| crystal | space group | theory | proportion of states on the magnetic ions at that gap's poorer edge [%] |
|---|---|---|---|
| O3SiV | C2/c, No. 15 | r²SCAN+DMFT at 600 K | 0.00 |